First-principles data

Task: estimate the r²SCAN result for Sr₂GeO₄ in I4/mmm, No. 139.
Answer: mean electron effective mass 0.41 electron masses

Q: What does rVV10 give for Ni2Al2Se5 in P-3m1 (remark: not the ground state; doubtful)?
A: The formation energy is -0.49 eV per atom.